Calculated properties

According to r2SCAN+rVV10 on r2SCAN geometries, amorphous AlN with one added Ge atom (charge state 0, averaged over cells) (remark: not checked against measurements; a learned potential made the glass; a lower path may be missing) has an effective migration barrier over 10 Å, measured from the lowest site of 4.36 eV.